Simulation summary

According to r2SCAN meta-GGA, Y2IrSi3 [P63/mmc] has a principal EFG component Vzz at the Ir site of 32.8 ×10²¹ V/m², an asymmetry parameter of the electric field gradient at Ir of 0.00, an Ir quadrupolar coupling constant CQ (absolute value) of 648 MHz, a frequency of the uppermost Ir NQR line of 324 MHz and an asymmetry parameter of the electric field gradient at Si of 0.32.
According to r2SCAN meta-GGA, WFeP [Pnma] has a θCW of 15 K.